First-principles data

Compound & Symmetry & Theory & Theoretical band gap with spin-orbit coupling [eV] & experimental value \\
\hline
mercuric selenide & P4_2/mnm & HSE06 & 0.00 & HgSe (F-43m): band gap 0.0 eV (zero-gap material) \\
SnPt2Mg6 & Immm & r²SCAN & 0.00 & - \\
Sn3Ag2Se8 & C2/m & HSE06 & 0.00 & - \\
Ru2Am5O12 & C2/m & r²SCAN & 0.00 & - \\
MgY4Te5 & I4/m & HSE06 & 0.00 & - \\
Sb2Te & Cmcm & r²SCAN+rVV10 & 0.00 & - \\
beta-lanthanum scandium borate & - & HSE06 & 5.90 & - \\
BiY2P & R-3m & r²SCAN+rVV10 & 0.00 & - \\